Calculated properties

single Mo adatom on 1 ML pseudomorphic Pd/Ru(0001) by r2SCAN+rVV10 (remark: functionals disagree on its spin; the added element's arrangement is assumed) => minimum adatom–Pd distance at the TS of the lowest-barrier hop 2.54 Å, height h at the TS of the most favorable hop, above the top atom of the clean surface 2.09 Å, net Bader charge at the saddle point of the lowest-energy hopping path 0.61 e, Hirshfeld spin moment (absolute value) of the diffusing adatom at the top of the lowest hopping barrier 3.92 Bohr magnetons
W/Pd(111) (single adatom) by DFT-PBEsol => nearest Pd neighbor distance at the minimum-energy binding site 2.26 Å, z_ad − z_top(clean) at the lowest-energy site 1.44 Å, Bader partial charge at the energetically preferred site 0.90 e, abs(m_s) of the adatom from Hirshfeld partitioning, lowest-energy adsorption site 0.00 Bohr magnetons, energy in the hcp hollow less that in the fcc hollow 0.008 eV
one copper adatom on a 1×1 commensurate palladium overlayer two atomic layers thick on Mo(110) by r2SCAN+rVV10 (remark: probably depends on the cell's size; the added element's arrangement is assumed) => minimum adatom–Pd distance at the TS of the lowest-barrier hop 2.38 Å, height h at the TS of the most favorable hop, above the top atom of the clean surface 1.78 Å, net Bader charge at the saddle point of the lowest-energy hopping path 0.25 e, Hirshfeld spin moment (absolute value) of the diffusing adatom at the top of the lowest hopping barrier 0.00 Bohr magnetons